DFT results

According to r2SCAN, Sc2NiPd (space group P4/mmm) has a volume-specific absorption cross-section σ_abs/V of a small sphere in H₂O (400–700 nm) of 24 μm²/μm³ and a volume-specific absorption cross-section σ_abs/V of a small sphere in H₂O (700–1350 nm) of 9.2 μm²/μm³.

According to r2SCAN shifted to the HSE06 gap with spin–orbit coupling, C8H12BiCu2I5N4 (space group P-1) has a long-wavelength refractive index of 2.07, an optical dielectric constant of 4.30, a refractive index n (λ = 589 nm) of 2.31, a Δn(λ → ∞) of 0.108, a birefringence at 589 nm of 0.358 and an E_onset (direct absorption, α = 1/μm) of 2.33 eV.